Simulation summary

| Crystal | System | Method | Remark | Activation barrier (from the adsorbed state) [eV] | Transition-state energy (relative to the separated reactants) [eV] | Reaction energy (from the separated reactants to the adsorbed products) [eV] | Reaction energy (from the separated reactants to the separated products) [eV] | Desorption energy of the gaseous product [eV] |
|---|---|---|---|---|---|---|---|---|
| amorphous SiO2 surface with an OH density of 4.1 nm⁻² | reaction C2H2N3* + H2O → triazole + OH* at a full inhibitor layer of 1,2,4-triazole (bound by triazole + OH* → C2H2N3* + H2O; 3.4 per nm²), supercell area of 1.45 nm² | r²SCAN+rVV10 | this method missed its lab check on layers' densities and losses; one patch of a glass that a learned potential made; the slab has a lower form | 0.30 | -0.39 | -1.03 | -0.37 | 0.66 |